Relaxed structures from a DFT study of Pb substituting for Cu at the Σ9 (221)[1-10] symmetric tilt grain boundary in fcc Cu; one Pb atom per 0.39 nm² of boundary, pulled along its normal at 0 K with the lateral lattice held, 80-site bicrystal 5.1 Å across at its narrowest with boundaries 12 Å apart

They can include metastable forms, forms that only their symmetry keeps from distorting, and reference structures, such as a clean host or a free molecule. Many lattices were held, and may come from another functional. Learned potentials proposed many of the starting structures, and made any amorphous part.

A periodic cell (78 Cu and 2 Pb atoms), relaxed in RPBE with the lattice held, which leaves a tensile stress of 6.4 GPa along z:
80
Lattice="5.2044 0 0 2.6022 7.8066 0 0 0 27.3119" pbc="T T T"
Pb 5.829 2.276 0.547
Cu 4.549 7.285 0.514
Cu 7.137 7.275 0.515
Cu 3.232 3.174 1.388
Cu 1.926 5.231 2.073
Cu 4.551 5.234 2.067
Cu 3.24 7.389 2.761
Cu 5.842 7.384 2.754
Cu 1.951 1.753 3.326
Cu 4.529 1.754 3.325
Cu 3.242 3.905 3.944
Cu 5.843 3.905 3.971
Cu 4.545 6.058 4.621
Cu 7.145 6.06 4.622
Cu 0.642 0.448 5.234
Cu 3.243 0.44 5.244
Cu 1.944 2.607 5.868
Cu 4.547 2.607 5.872
Cu 3.248 4.764 6.513
Cu 5.847 4.766 6.52
Cu 4.548 6.942 7.132
Cu 7.153 6.941 7.125
Cu 0.648 1.293 7.774
Cu 3.249 1.292 7.776
Cu 1.951 3.459 8.4
Cu 4.552 3.451 8.411
Cu 3.252 5.648 9.023
Cu 5.855 5.647 9.022
Cu 4.554 7.801 9.7
Cu 7.158 7.801 9.674
Cu 3.242 2.147 10.319
Cu 5.869 2.146 10.32
Cu 1.954 4.322 10.891
Cu 4.556 4.318 10.884
Cu 3.247 6.472 11.579
Cu 5.871 6.475 11.571
Cu 1.962 0.726 12.256
Pb 4.569 1.625 13.096
Cu 3.249 4.422 13.131
Cu 5.864 4.432 13.129
Cu 3.28 6.973 14.231
Cu 5.834 6.979 14.229
Cu 4.557 4.941 15.245
Cu 1.954 4.96 15.24
Cu 3.25 2.743 15.695
Cu 5.86 2.744 15.702
Cu 1.952 0.51 16.195
Cu 4.555 0.503 16.2
Cu 3.256 6.227 17.051
Cu 5.853 6.229 17.053
Cu 1.954 3.97 17.638
Cu 4.552 3.972 17.651
Cu 0.65 1.744 18.167
Cu 3.252 1.745 18.166
Cu 4.553 7.441 18.947
Cu 7.157 7.439 18.944
Cu 3.25 5.228 19.529
Cu 5.854 5.228 19.526
Cu 1.948 3.01 20.114
Cu 4.551 3.007 20.112
Cu 0.647 0.89 20.846
Cu 3.25 0.888 20.844
Cu 4.551 6.476 21.427
Cu 7.151 6.476 21.431
Cu 3.249 4.263 22.01
Cu 5.847 4.265 22.013
Cu 1.947 2.152 22.791
Cu 4.547 2.153 22.79
Cu 3.248 7.732 23.306
Cu 5.847 7.735 23.319
Cu 1.947 5.476 23.905
Cu 4.543 5.479 23.905
Cu 3.246 3.388 24.762
Cu 5.847 3.395 24.756
Cu 1.948 1.156 25.263
Cu 4.541 1.155 25.256
Cu 5.845 6.746 25.717
Cu 3.241 6.764 25.713
Cu 1.964 4.727 26.727
Cu 4.518 4.732 26.725

A periodic cell (78 Cu and 2 Pb atoms), relaxed in RPBE with the lattice held, which leaves a tensile stress of 8.7 GPa along z:
80
Lattice="5.2044 0 0 2.6022 7.8066 0 0 0 28.0636" pbc="T T T"
Cu 4.548 7.108 0.521
Cu 7.145 7.095 0.523
Pb 5.838 2.161 0.578
Cu 3.241 3.11 1.521
Cu 1.93 5.17 2.198
Cu 4.557 5.174 2.19
Cu 3.246 7.363 2.826
Cu 5.848 7.36 2.817
Cu 1.955 1.726 3.476
Cu 4.537 1.726 3.476
Cu 3.247 3.883 4.097
Cu 5.847 3.884 4.132
Cu 4.548 6.052 4.753
Cu 7.149 6.055 4.754
Cu 0.645 0.433 5.383
Cu 3.246 0.425 5.394
Cu 1.947 2.602 6.047
Cu 4.548 2.6 6.05
Cu 3.25 4.769 6.692
Cu 5.849 4.771 6.702
Cu 4.548 6.945 7.32
Cu 7.153 6.943 7.31
Cu 0.648 1.305 7.963
Cu 3.248 1.304 7.966
Cu 1.95 3.481 8.618
Cu 4.55 3.474 8.628
Cu 3.249 5.661 9.257
Cu 5.852 5.658 9.258
Cu 1.947 0.023 9.918
Cu 4.552 0.021 9.881
Cu 3.239 2.18 10.535
Cu 5.861 2.18 10.535
Cu 4.549 4.35 11.184
Cu 1.948 4.352 11.194
Cu 3.238 6.538 11.825
Cu 5.865 6.542 11.816
Cu 1.95 0.796 12.49
Pb 4.558 1.736 13.435
Cu 3.246 4.6 13.489
Cu 5.853 4.613 13.487
Cu 3.271 7.047 14.611
Cu 5.831 7.055 14.616
Cu 1.946 5.019 15.678
Cu 4.549 5.002 15.682
Cu 3.246 2.788 16.204
Cu 5.85 2.789 16.208
Cu 4.548 0.525 16.649
Cu 1.944 0.529 16.657
Cu 3.249 6.258 17.561
Cu 5.846 6.259 17.564
Cu 1.946 4.006 18.139
Cu 4.546 4.009 18.152
Cu 0.645 1.753 18.664
Cu 3.245 1.754 18.666
Cu 4.545 7.46 19.502
Cu 7.151 7.459 19.497
Cu 3.245 5.236 20.071
Cu 5.848 5.235 20.068
Cu 1.944 3.005 20.64
Cu 4.547 3.002 20.637
Cu 0.642 0.897 21.44
Cu 3.245 0.893 21.438
Cu 4.546 6.468 22.005
Cu 7.147 6.469 22.007
Cu 3.246 4.244 22.574
Cu 5.845 4.245 22.577
Cu 1.944 2.145 23.414
Cu 4.544 2.145 23.416
Cu 3.245 7.695 23.923
Cu 5.845 7.697 23.938
Cu 1.946 5.443 24.51
Cu 4.543 5.445 24.514
Cu 3.245 3.368 25.426
Cu 5.846 3.372 25.434
Cu 1.944 1.106 25.874
Cu 4.544 1.106 25.87
Cu 3.243 6.698 26.393
Cu 5.847 6.679 26.398
Cu 1.962 4.649 27.472
Cu 4.521 4.655 27.471

A periodic cell (78 Cu and 2 Pb atoms), relaxed in RPBE with the lattice held, which leaves a tensile stress of 7.6 GPa along z:
80
Lattice="5.2044 0 0 2.6022 7.8066 0 0 0 28.8153" pbc="T T T"
Cu 7.142 7.237 0.415
Cu 4.551 7.251 0.409
Pb 5.844 2.209 0.555
Cu 3.246 3.266 1.451
Cu 1.932 5.348 2.105
Cu 4.557 5.354 2.091
Cu 3.244 7.558 2.715
Cu 5.846 7.558 2.7
Cu 1.955 1.919 3.397
Cu 4.534 1.917 3.402
Cu 3.247 4.091 3.99
Cu 5.843 4.093 4.018
Cu 4.545 6.276 4.633
Cu 7.145 6.281 4.635
Cu 0.642 0.639 5.301
Cu 3.242 0.633 5.313
Cu 1.943 2.835 5.917
Cu 4.544 2.833 5.931
Cu 3.243 5.029 6.547
Cu 5.846 5.031 6.556
Cu 4.543 7.165 7.252
Cu 7.147 7.174 7.258
Cu 0.643 1.564 7.833
Cu 3.243 1.563 7.836
Cu 1.943 3.773 8.424
Cu 4.543 3.779 8.438
Cu 3.234 5.878 9.232
Cu 5.855 5.875 9.228
Cu 1.942 0.283 9.737
Cu 4.546 0.32 9.795
Cu 3.242 2.574 10.305
Cu 5.846 2.576 10.303
Cu 4.543 4.654 11.303
Cu 1.941 4.596 11.426
Cu 3.241 6.833 11.704
Cu 5.847 6.833 11.699
Cu 1.939 1.248 12.057
Pb 4.54 2.242 13.027
Cu 3.245 5.15 13.788
Cu 5.841 5.158 13.79
Cu 3.261 6.672 15.914
Cu 5.864 6.672 15.918
Cu 1.956 4.499 16.241
Cu 4.559 4.483 16.199
Cu 3.259 2.414 17.158
Cu 5.858 2.414 17.161
Cu 1.957 0.224 17.736
Cu 4.56 0.226 17.738
Cu 3.258 5.831 18.342
Cu 5.858 5.829 18.344
Cu 1.956 3.681 18.987
Cu 4.558 3.682 18.99
Cu 0.655 1.488 19.661
Cu 3.257 1.49 19.659
Cu 4.557 7.123 20.293
Cu 7.16 7.123 20.29
Cu 3.255 4.94 20.892
Cu 5.857 4.939 20.889
Cu 1.953 2.771 21.556
Cu 4.556 2.769 21.555
Cu 0.652 0.619 22.229
Cu 3.254 0.619 22.228
Cu 4.554 6.219 22.805
Cu 7.154 6.22 22.805
Cu 3.252 4.04 23.443
Cu 5.852 4.041 23.446
Cu 1.951 1.921 24.199
Cu 4.551 1.921 24.201
Cu 3.25 7.5 24.699
Cu 5.852 7.504 24.713
Cu 1.95 5.275 25.329
Cu 4.547 5.275 25.332
Cu 3.25 3.191 26.192
Cu 5.851 3.196 26.191
Cu 1.949 0.955 26.67
Cu 4.546 0.955 26.671
Cu 3.245 6.579 27.138
Cu 5.848 6.56 27.144
Cu 1.97 4.586 28.195
Cu 4.52 4.589 28.195

A periodic cell (78 Cu and 2 Pb atoms), relaxed in RPBE with the lattice held, which leaves a tensile stress of 8.5 GPa along z:
80
Lattice="5.2044 0 0 2.6022 7.8066 0 0 0 28.4395" pbc="T T T"
Pb 5.853 2.208 0.613
Cu 7.146 6.932 0.559
Cu 4.541 6.966 0.557
Cu 3.256 2.998 1.726
Cu 1.943 5.107 2.325
Cu 4.562 5.115 2.304
Cu 3.25 7.326 2.865
Cu 5.852 7.327 2.856
Cu 1.953 1.676 3.588
Cu 4.55 1.674 3.59
Cu 3.254 3.849 4.22
Cu 5.851 3.848 4.235
Cu 4.553 6.04 4.836
Cu 7.154 6.044 4.838
Cu 0.65 0.409 5.482
Cu 3.251 0.404 5.493
Cu 1.953 2.59 6.149
Cu 4.553 2.588 6.155
Cu 3.255 4.77 6.784
Cu 5.855 4.77 6.792
Cu 4.554 6.942 7.422
Cu 7.158 6.942 7.415
Cu 0.654 1.317 8.054
Cu 3.254 1.315 8.058
Cu 1.955 3.501 8.714
Cu 4.556 3.495 8.724
Cu 3.255 5.67 9.368
Cu 5.859 5.668 9.37
Cu 1.954 0.055 9.988
Cu 4.559 0.056 9.973
Cu 3.253 2.229 10.616
Cu 5.86 2.229 10.618
Cu 1.954 4.384 11.35
Cu 4.554 4.384 11.34
Cu 3.25 6.598 11.894
Cu 5.869 6.599 11.893
Cu 1.959 0.906 12.482
Pb 4.562 1.69 13.595
Cu 3.247 4.755 13.647
Cu 5.846 4.756 13.646
Cu 3.253 6.983 15.129
Cu 5.84 6.987 15.121
Cu 1.942 4.845 15.9
Cu 4.546 4.834 15.898
Cu 3.243 2.682 16.562
Cu 5.843 2.682 16.562
Cu 1.94 0.482 17.081
Cu 4.543 0.482 17.066
Cu 3.245 6.147 17.786
Cu 5.842 6.149 17.788
Cu 1.941 3.959 18.443
Cu 4.543 3.961 18.457
Cu 0.64 1.746 19.049
Cu 3.241 1.746 19.051
Cu 4.541 7.396 19.726
Cu 7.146 7.396 19.719
Cu 3.239 5.218 20.362
Cu 5.843 5.218 20.36
Cu 1.937 3.031 20.991
Cu 4.541 3.029 20.99
Cu 0.637 0.869 21.653
Cu 3.24 0.865 21.653
Cu 4.54 6.484 22.281
Cu 7.141 6.486 22.283
Cu 3.239 4.307 22.919
Cu 5.838 4.307 22.926
Cu 1.937 2.15 23.594
Cu 4.537 2.151 23.593
Cu 3.237 7.743 24.187
Cu 5.838 7.744 24.198
Cu 1.938 5.556 24.853
Cu 4.535 5.556 24.86
Cu 3.238 3.416 25.564
Cu 5.837 3.415 25.578
Cu 1.935 1.214 26.083
Cu 4.538 1.214 26.078
Cu 3.236 6.87 26.746
Cu 5.839 6.859 26.745
Cu 1.938 4.718 27.507
Cu 4.526 4.722 27.532

A periodic cell (78 Cu and 2 Pb atoms), relaxed in RPBE with the lattice held, which leaves a tensile stress of 9.1 GPa along z:
80
Lattice="5.2044 0 0 2.6022 7.8066 0 0 0 28.2515" pbc="T T T"
Cu 7.151 7.049 0.526
Cu 4.553 7.062 0.523
Pb 5.841 2.13 0.594
Cu 3.245 3.093 1.557
Cu 1.933 5.155 2.235
Cu 4.56 5.158 2.226
Cu 3.25 7.353 2.844
Cu 5.851 7.351 2.834
Cu 1.958 1.716 3.516
Cu 4.541 1.716 3.514
Cu 3.25 3.873 4.137
Cu 5.85 3.876 4.174
Cu 4.551 6.048 4.79
Cu 7.152 6.051 4.789
Cu 0.648 0.427 5.422
Cu 3.249 0.419 5.435
Cu 1.95 2.598 6.092
Cu 4.55 2.597 6.095
Cu 3.252 4.768 6.738
Cu 5.851 4.769 6.749
Cu 4.551 6.943 7.368
Cu 7.156 6.942 7.357
Cu 0.651 1.307 8.01
Cu 3.251 1.306 8.013
Cu 1.951 3.484 8.672
Cu 4.552 3.476 8.685
Cu 3.251 5.662 9.316
Cu 5.855 5.659 9.317
Cu 4.553 0.028 9.931
Cu 1.949 0.03 9.969
Cu 3.241 2.188 10.591
Cu 5.863 2.188 10.592
Cu 1.95 4.36 11.272
Cu 4.551 4.357 11.262
Cu 3.24 6.553 11.879
Cu 5.866 6.555 11.873
Cu 1.952 0.813 12.546
Pb 4.559 1.761 13.517
Cu 3.247 4.649 13.58
Cu 5.852 4.656 13.578
Cu 3.27 7.07 14.726
Cu 5.832 7.075 14.722
Cu 1.945 5.034 15.79
Cu 4.549 5.016 15.795
Cu 3.245 2.799 16.333
Cu 5.848 2.799 16.336
Cu 1.944 0.533 16.772
Cu 4.548 0.53 16.764
Cu 3.248 6.265 17.694
Cu 5.846 6.266 17.698
Cu 1.946 4.013 18.266
Cu 4.547 4.015 18.281
Cu 0.646 1.751 18.788
Cu 3.245 1.751 18.789
Cu 4.545 7.463 19.65
Cu 7.151 7.462 19.645
Cu 3.245 5.233 20.209
Cu 5.849 5.232 20.207
Cu 1.944 2.996 20.769
Cu 4.548 2.992 20.767
Cu 0.643 0.894 21.599
Cu 3.246 0.89 21.597
Cu 4.548 6.459 22.154
Cu 7.149 6.46 22.156
Cu 3.248 4.228 22.713
Cu 5.847 4.23 22.717
Cu 1.946 2.136 23.582
Cu 4.546 2.136 23.582
Cu 3.248 7.677 24.083
Cu 5.848 7.679 24.098
Cu 1.949 5.421 24.662
Cu 4.547 5.424 24.666
Cu 3.249 3.353 25.602
Cu 5.85 3.356 25.61
Cu 1.948 1.082 26.036
Cu 4.549 1.082 26.031
Cu 3.247 6.669 26.565
Cu 5.851 6.651 26.57
Cu 1.964 4.619 27.655
Cu 4.525 4.625 27.654
